DFT results

HSE06 run on Li4GaBr5 (space group I4/m) finished: formation enthalpy = -1.45 eV atom⁻¹
PBEsol run on Sc4Nb4SnGe3 (scandium niobium tin germanide) (space group I4mm, no. 107) finished: formation enthalpy = -0.63 eV atom⁻¹
r²SCAN run on ordered Sn0.5Ge0.5 (space group Cmc21, no. 36) finished: formation enthalpy = 0.37 eV atom⁻¹
LDA run on intermetallic NbIrAgAl (space group F-43m, no. 216) finished: formation enthalpy = -0.30 eV atom⁻¹
PBEsol run on intermetallic TiCu2 (space group Cmcm, no. 63) finished: formation enthalpy = -0.13 eV atom⁻¹
rVV10 run on Na2HfI6 (space group R-3) finished: formation enthalpy = -1.41 eV atom⁻¹
HSE06 run on GdSbO4 (space group P2/c, no. 13) finished: formation enthalpy = -2.38 eV atom⁻¹
LDA run on ScAsO4 (scandium orthoarsenate) (space group P2/c, no. 13) (remark: doubtful: it includes the strain energy of another functional's geometry) finished: formation enthalpy = -2.60 eV atom⁻¹
RPA@r2SCAN run on Na2GaAlO4 (sodium gallium aluminum oxide) (space group I-4, no. 82) finished: formation enthalpy = -2.50 eV atom⁻¹
r²SCAN run on CrGaV2O8 (chromium gallium vanadium oxide) (space group C2/m, no. 12) finished: formation enthalpy = -2.42 eV atom⁻¹
RPA@r2SCAN run on SnCoGe (space group F-43m) finished: formation enthalpy = 0.01 eV atom⁻¹
HSE06+D3(BJ) run on Y2Cl2I3Br (space group P1, no. 1) finished: formation enthalpy = -2.23 eV atom⁻¹